First-principles data

| Formula | Symmetry | Functional | Result |
|---|---|---|---|
| lanthanum niobium manganese germanide LaNbMnGe₂ | I4̄m2 | r2SCAN meta-GGA | absorptive part of the interband relative permittivity at 0.5 eV 46; absorptive part of the interband relative permittivity at 0.75 eV 33; absorptive part of the interband relative permittivity at 1 eV 22; absorptive part of the interband relative permittivity at 1.25 eV 22; absorptive part of the interband relative permittivity at 1.5 eV 20; absorptive part of the interband relative permittivity at 2 eV 19 |
| intermetallic Y₄SnBi₂ | I4̄2d | r2SCAN+rVV10 | partial DOS of Y 4d states at EF per eV and Y atom 0.57; partial DOS of Sn 5s states at EF per eV and Sn atom 0.006; partial DOS of Sn 5p states at EF per eV and Sn atom 0.091; partial DOS of Bi 6s states at EF per eV and Bi atom 0.009; partial DOS of Bi 6p states at EF per eV and Bi atom 0.078 |